We ran r2SCAN disordered spins on rhombohedral Er<sub>2</sub>Fe<sub>14</sub>Co<sub>3</sub> (R-3m, rhombohedral) (transition: Curie) and found that its mean-field Curie temperature from disordered local moments is 2388 K.

We ran r2SCAN disordered spins on Co3Ge (Fm-3m) (transition: Curie) and found that its mean-field Curie temperature from disordered local moments is 1246 K.